Computed values

GFN1-xTB (tight binding) predicts that HfTi3O8 in Immm (+3.6% biaxial strain in the (001) plane, other dimensions held) has a calculated direct gap Eg,dir of 1.463 eV. In experiments on unstrained LiNbO3 (R3c), the smallest direct gap is 4.3 eV (single crystal, 298 K, direct transition). LDA predicts that ferroelectric LiNbO3 in R3c (+3% biaxial strain in the (0001) plane) has a calculated direct gap Eg,dir of 3.390 eV. PBE0 gives PbS4Sc2 in Pnma (+2.4% biaxial strain in the (001) plane) a calculated direct gap Eg,dir of 3.330 eV. GGA-PBE gives LiHS (lithium hydrosulfide) in Pmc21 a calculated direct gap Eg,dir of 3.518 eV.